compound & case & theory & remark & result \\
\hline
gas-phase reaction W(iPr)Cl5 → WCl5 + iPr & - & a collision-limit estimate on r2SCAN-D4//PBE0-D3(BJ) & not checked against measurements; spin-orbit coupling is treated only roughly; at the collision or kT/h limit & upper-limit estimate of log10(k$_∞$ / s⁻¹) at T = 400 °C 13.1 \\
gas-phase reaction Hf(MeCp)2Me(OMe) → Hf(MeCp)Me(OMe) + MeCp & - & a collision-limit estimate on ωB97M-V//PBE0-D3(BJ) & not checked against measurements & upper-limit estimate of log10(k$_∞$ / s⁻¹) at T = 200 °C -21.8; upper-limit estimate of log10(k$_∞$ / s⁻¹) at T = 300 °C -14.2; upper-limit estimate of log10(k$_∞$ / s⁻¹) at T = 400 °C -8.9 \\
the gas-phase reaction HfCl3(acac) → HfCl3 + acac & acac: acetylacetonato & a collision-limit estimate on PBE0-D3(BJ) & not checked against measurements & upper-limit estimate of log10(k$_∞$ / s⁻¹) at T = 200 °C -36.9; upper-limit estimate of log10(k$_∞$ / s⁻¹) at T = 300 °C -27.0; upper-limit estimate of log10(k$_∞$ / s⁻¹) at T = 400 °C -20.0 \\
gas-phase reaction PH2(OMe) → PH2 + OMe & - & a collision-limit estimate on ωB97M-V//PBE0-D3(BJ) & not checked against measurements & upper-limit estimate of log10(k$_∞$ / s⁻¹) at T = 200 °C -18.1; upper-limit estimate of log10(k$_∞$ / s⁻¹) at T = 300 °C -11.7; upper-limit estimate of log10(k$_∞$ / s⁻¹) at T = 400 °C -7.2 \\
gas-phase reaction Zr(OMe)4(py) → Zr(OMe)4 + pyridine & py: pyridine & a collision-limit estimate on PBE0-D3(BJ) & not checked against measurements & upper-limit estimate of log10(k$_∞$ / s⁻¹) at T = 200 °C 11.9; upper-limit estimate of log10(k$_∞$ / s⁻¹) at T = 300 °C 13.0 \\
gas-phase reaction Ni(CO)3(py) → Ni(CO)3 + pyridine & py: pyridine & a collision-limit estimate on r2SCAN-D4//PBE0-D3(BJ) & not checked against measurements & upper-limit estimate of log10(k$_∞$ / s⁻¹) at T = 200 °C 7.3; upper-limit estimate of log10(k$_∞$ / s⁻¹) at T = 300 °C 9.1; upper-limit estimate of log10(k$_∞$ / s⁻¹) at T = 400 °C 10.4 \\
gas-phase reaction RuF6 → RuF5 + F & - & a collision-limit estimate on PBE0-D3(BJ) & not checked against measurements & upper-limit estimate of log10(k$_∞$ / s⁻¹) at T = 200 °C -0.9; upper-limit estimate of log10(k$_∞$ / s⁻¹) at T = 300 °C 2.3; upper-limit estimate of log10(k$_∞$ / s⁻¹) at T = 400 °C 4.5 \\
gas-phase reaction [AlEt3]2 → 2 AlEt3 & - & a collision-limit estimate on CCSD(T)//PBE0-D3(BJ) & not checked against measurements; at the collision or kT/h limit & upper-limit estimate of log10(k$_∞$ / s⁻¹) at T = 400 °C 13.1 \\
gas-phase reaction TaCl4(NHEt) → TaCl4 + NHEt & - & a collision-limit estimate on CCSD(T)//PBE0-D3(BJ) & not checked against measurements & upper-limit estimate of log10(k$_∞$ / s⁻¹) at T = 200 °C -18.2; upper-limit estimate of log10(k$_∞$ / s⁻¹) at T = 300 °C -11.6; upper-limit estimate of log10(k$_∞$ / s⁻¹) at T = 400 °C -7.0 \\
the gas-phase reaction Cd(OtBu)2 → Cd(OtBu) + OtBu & - & a collision-limit estimate on r2SCAN-D4//PBE0-D3(BJ) & not checked against measurements & upper-limit estimate of log10(k$_∞$ / s⁻¹) at T = 200 °C -10.3; upper-limit estimate of log10(k$_∞$ / s⁻¹) at T = 300 °C -5.0; upper-limit estimate of log10(k$_∞$ / s⁻¹) at T = 400 °C -1.3 \\
gas-phase reaction Zr(NMe2)3(NEtMe) → Zr(NMe2)3 + NEtMe & - & a collision-limit estimate on CCSD(T)//PBE0-D3(BJ) & not checked against measurements & upper-limit estimate of log10(k$_∞$ / s⁻¹) at T = 200 °C -21.5; upper-limit estimate of log10(k$_∞$ / s⁻¹) at T = 300 °C -14.3; upper-limit estimate of log10(k$_∞$ / s⁻¹) at T = 400 °C -9.3 \\
the gas-phase reaction Rh(allyl)3 → Rh(allyl)2 + allyl & - & a collision-limit estimate on r2SCAN-D4//PBE0-D3(BJ) & not checked against measurements & upper-limit estimate of log10(k$_∞$ / s⁻¹) at T = 200 °C -1.2; upper-limit estimate of log10(k$_∞$ / s⁻¹) at T = 300 °C 2.4; upper-limit estimate of log10(k$_∞$ / s⁻¹) at T = 400 °C 5.0 \\
gas-phase reaction HfCpMe3 → HfCpMe2 + Me & - & a collision-limit estimate on CCSD(T)//PBE0-D3(BJ) & not checked against measurements & upper-limit estimate of log10(k$_∞$ / s⁻¹) at T = 200 °C -16.6; upper-limit estimate of log10(k$_∞$ / s⁻¹) at T = 300 °C -10.4; upper-limit estimate of log10(k$_∞$ / s⁻¹) at T = 400 °C -6.1 \\
gas-phase reaction AlMe2(NC4H8) → AlMe2 + NC4H8 & NC4H8: pyrrolidino & a collision-limit estimate on ωB97M(2)//PBE0-D3(BJ) & not checked against measurements & upper-limit estimate of log10(k$_∞$ / s⁻¹) at T = 200 °C -24.9; upper-limit estimate of log10(k$_∞$ / s⁻¹) at T = 300 °C -17.1; upper-limit estimate of log10(k$_∞$ / s⁻¹) at T = 400 °C -11.7 \\
the gas-phase reaction MoOF4 → MoF4 + O & - & a collision-limit estimate on r2SCAN-D4//PBE0-D3(BJ) & not checked against measurements & upper-limit estimate of log10(k$_∞$ / s⁻¹) at T = 200 °C -49.4; upper-limit estimate of log10(k$_∞$ / s⁻¹) at T = 300 °C -37.6; upper-limit estimate of log10(k$_∞$ / s⁻¹) at T = 400 °C -29.3 \\
gas-phase reaction GeH(NMe2)3 → GeH(NMe2)2 + NMe2 & - & a collision-limit estimate on ωB97M(2)//PBE0-D3(BJ) & not checked against measurements & upper-limit estimate of log10(k$_∞$ / s⁻¹) at T = 200 °C -14.2; upper-limit estimate of log10(k$_∞$ / s⁻¹) at T = 300 °C -8.1; upper-limit estimate of log10(k$_∞$ / s⁻¹) at T = 400 °C -3.9 \\
the gas-phase reaction SiCl3(NMe2) → SiCl2(NMe2) + Cl & - & a collision-limit estimate on r2SCAN-D4//PBE0-D3(BJ) & not checked against measurements & upper-limit estimate of log10(k$_∞$ / s⁻¹) at T = 200 °C -31.9; upper-limit estimate of log10(k$_∞$ / s⁻¹) at T = 300 °C -23.4; upper-limit estimate of log10(k$_∞$ / s⁻¹) at T = 400 °C -17.3 \\
gas-phase reaction TiCp(NH2)3 → TiCp(NH2)2 + NH2 & - & a collision-limit estimate on ωB97M(2)//PBE0-D3(BJ) & not checked against measurements & upper-limit estimate of log10(k$_∞$ / s⁻¹) at T = 200 °C -16.1; upper-limit estimate of log10(k$_∞$ / s⁻¹) at T = 300 °C -9.9; upper-limit estimate of log10(k$_∞$ / s⁻¹) at T = 400 °C -5.6 \\
the gas-phase reaction RhCl(CO)2 → Rh(CO)2 + Cl & - & a collision-limit estimate on ωB97M(2)//PBE0-D3(BJ) & not checked against measurements & upper-limit estimate of log10(k$_∞$ / s⁻¹) at T = 200 °C -23.9; upper-limit estimate of log10(k$_∞$ / s⁻¹) at T = 300 °C -16.8; upper-limit estimate of log10(k$_∞$ / s⁻¹) at T = 400 °C -11.7 \\
gas-phase reaction GeH3I → GeH2I + H & - & a collision-limit estimate on ωB97M-V//PBE0-D3(BJ) & not checked against measurements & upper-limit estimate of log10(k$_∞$ / s⁻¹) at T = 200 °C -19.9; upper-limit estimate of log10(k$_∞$ / s⁻¹) at T = 300 °C -13.4; upper-limit estimate of log10(k$_∞$ / s⁻¹) at T = 400 °C -8.8 \\
gas-phase reaction RhCp(CO)(PH3) → RhCp(CO) + PH3 & - & a collision-limit estimate on CCSD(T)//PBE0-D3(BJ) & not checked against measurements; a ground state's spin is unsure & upper-limit estimate of log10(k$_∞$ / s⁻¹) at T = 200 °C -4.5; upper-limit estimate of log10(k$_∞$ / s⁻¹) at T = 300 °C -0.6; upper-limit estimate of log10(k$_∞$ / s⁻¹) at T = 400 °C 2.2 \\
the gas-phase reaction IrCp(vtms)(CO) → IrCp(vtms) + CO & vtms: vinyltrimethylsilane & a collision-limit estimate on ωB97M(2)//PBE0-D3(BJ) & not checked against measurements & upper-limit estimate of log10(k$_∞$ / s⁻¹) at T = 200 °C -5.6; upper-limit estimate of log10(k$_∞$ / s⁻¹) at T = 300 °C -1.6; upper-limit estimate of log10(k$_∞$ / s⁻¹) at T = 400 °C 1.3 \\
gas-phase reaction TaCl4(NiPr2) → TaCl4 + NiPr2 & - & a collision-limit estimate on ωB97M-V//PBE0-D3(BJ) & not checked against measurements & upper-limit estimate of log10(k$_∞$ / s⁻¹) at T = 200 °C -12.6; upper-limit estimate of log10(k$_∞$ / s⁻¹) at T = 300 °C -6.9; upper-limit estimate of log10(k$_∞$ / s⁻¹) at T = 400 °C -2.9 \\
the gas-phase reaction SiMe3(GeH3) → SiMe3 + GeH3 & - & a collision-limit estimate on r2SCAN-D4//PBE0-D3(BJ) & not checked against measurements & upper-limit estimate of log10(k$_∞$ / s⁻¹) at T = 200 °C -14.2; upper-limit estimate of log10(k$_∞$ / s⁻¹) at T = 300 °C -8.6; upper-limit estimate of log10(k$_∞$ / s⁻¹) at T = 400 °C -4.6 \\
gas-phase reaction Ti(nBu)(NMe2)3 → Ti(NMe2)3 + nBu & - & a collision-limit estimate on CCSD(T)//PBE0-D3(BJ) & not checked against measurements & upper-limit estimate of log10(k$_∞$ / s⁻¹) at T = 200 °C -9.7; upper-limit estimate of log10(k$_∞$ / s⁻¹) at T = 300 °C -4.4; upper-limit estimate of log10(k$_∞$ / s⁻¹) at T = 400 °C -0.7 \\
gas-phase reaction AlH2(SMe) → AlH2 + SMe & - & a collision-limit estimate on ωB97M-V//PBE0-D3(BJ) & not checked against measurements & upper-limit estimate of log10(k$_∞$ / s⁻¹) at T = 200 °C -24.7; upper-limit estimate of log10(k$_∞$ / s⁻¹) at T = 300 °C -17.3; upper-limit estimate of log10(k$_∞$ / s⁻¹) at T = 400 °C -12.1 \\
gas-phase reaction GeCl2(OMe2) → GeCl2 + Me2O & - & a collision-limit estimate on ωB97M(2)//PBE0-D3(BJ) & not checked against measurements & upper-limit estimate of log10(k$_∞$ / s⁻¹) at T = 200 °C 10.3; upper-limit estimate of log10(k$_∞$ / s⁻¹) at T = 300 °C 11.5; upper-limit estimate of log10(k$_∞$ / s⁻¹) at T = 400 °C 12.4 \\
gas-phase reaction [Y(NHMe)3]2 → 2 Y(NHMe)3 & - & a collision-limit estimate on ωB97M(2)//PBE0-D3(BJ) & not checked against measurements & upper-limit estimate of log10(k$_∞$ / s⁻¹) at T = 200 °C -8.6; upper-limit estimate of log10(k$_∞$ / s⁻¹) at T = 300 °C -3.7; upper-limit estimate of log10(k$_∞$ / s⁻¹) at T = 400 °C -0.3 \\
gas-phase reaction BiI2 → BiI + I & - & a collision-limit estimate on r2SCAN-D4//PBE0-D3(BJ) & not checked against measurements; spin-orbit coupling is treated only roughly & upper-limit estimate of log10(k$_∞$ / s⁻¹) at T = 200 °C -2.7; upper-limit estimate of log10(k$_∞$ / s⁻¹) at T = 300 °C 0.4; upper-limit estimate of log10(k$_∞$ / s⁻¹) at T = 400 °C 2.6 \\
gas-phase reaction MoOCl3 → MoOCl2 + Cl & - & a collision-limit estimate on r2SCAN-D4//PBE0-D3(BJ) & not checked against measurements & upper-limit estimate of log10(k$_∞$ / s⁻¹) at T = 200 °C -21.9; upper-limit estimate of log10(k$_∞$ / s⁻¹) at T = 300 °C -15.2; upper-limit estimate of log10(k$_∞$ / s⁻¹) at T = 400 °C -10.4 \\
the gas-phase reaction Ti(NMe2)3(SMe) → Ti(NMe2)3 + SMe & - & a collision-limit estimate on ωB97M(2)//PBE0-D3(BJ) & not checked against measurements & upper-limit estimate of log10(k$_∞$ / s⁻¹) at T = 200 °C -19.1; upper-limit estimate of log10(k$_∞$ / s⁻¹) at T = 300 °C -12.6; upper-limit estimate of log10(k$_∞$ / s⁻¹) at T = 400 °C -7.9 \\
gas-phase reaction Mg(OtBu)2 → Mg(OtBu) + OtBu & - & a collision-limit estimate on ωB97M-V//PBE0-D3(BJ) & not checked against measurements & upper-limit estimate of log10(k$_∞$ / s⁻¹) at T = 200 °C -25.7; upper-limit estimate of log10(k$_∞$ / s⁻¹) at T = 300 °C -17.9; upper-limit estimate of log10(k$_∞$ / s⁻¹) at T = 400 °C -12.4 \\